Q: What does DFT (PBEsol) give for Zn8S5Se3 in #156 (biaxial ε∥ = +2%, (0001) plane)?
A: The calculated band gap is 1.36 eV.